DFT results

DFT-PBEsol run on tetragonal magnesium cadmium mercury sulfide MgCdHgS₃ (P4̄m2) finished: atomic volume = 24.2 Å³ per atom
DFT-PBEsol run on Nb4Mn (I4/m) finished: atomic volume = 16.1 Å³ per atom
DFT-HSE06 run on monoclinic SnGe₄O₉ (C2) finished: atomic volume = 12.9 Å³ per atom
PET-OMAD-S (machine-learned potential) run on InAl2P3 (Imm2) finished: atomic volume = 21.9 Å³ per atom
r2SCAN+SOC run on orthorhombic TiNbWAg intermetallic (Pmmm) finished: atomic volume = 16.7 Å³ per atom
AM05 run on Cs2LiTlCl6 (Fm-3m), +1.5% biaxial strain in the (001) plane finished: atomic volume = 29.3 Å³ per atom
MACE-MPA-0+D3(BJ) (machine-learned potential) run on rhombohedral SrS₂O₆ (R3) finished: atomic volume = 18.7 Å³ per atom
SevenNet-l3i5 (machine-learned potential) run on rhombohedral Zn₃Cd₄S₆Se (R3m), +0.5% isotropic strain within the (0001) plane finished: atomic volume = 24.2 Å³ per atom
DFT-r2SCAN run on orthorhombic indium aluminum arsenide InAl₂As₃ (Imm2), -2.4% isotropic strain within the (001) plane finished: atomic volume = 23.9 Å³ per atom
DFT-r2SCAN run on cubic ordered RbCl₀.₂₅Br₀.₇₅ (Pm3̄m) finished: atomic volume = 40.3 Å³ per atom
r2SCAN+rVV10 run on Sr3Fe2PbO9 (P-3m1) finished: atomic volume = 12.3 Å³ per atom
DFT-PBEsol run on rhombohedral MoGeO₂ (R3̄m), -3% axial strain in the [112̄0] direction finished: atomic volume = 11.5 Å³ per atom
DFT-r2SCAN run on orthorhombic V₅Pd intermetallic (Cmmm), at a pressure of 4.5 GPa finished: atomic volume = 13.1 Å³ per atom
DFT-PBEsol run on tetragonal MoPd₄ intermetallic (I4/m) finished: atomic volume = 14.5 Å³ per atom
AM05+U run on cubic barium iridium zinc oxide Ba₂IrZnO₆ (Fm3̄m), at a pressure of 12 GPa (remark: not the ground state; doubtful) finished: atomic volume = 11.8 Å³ per atom
DFT (LDA) run on rhombohedral tantalum indium carbide Ta₂InC (R3m) finished: atomic volume = 14.9 Å³ per atom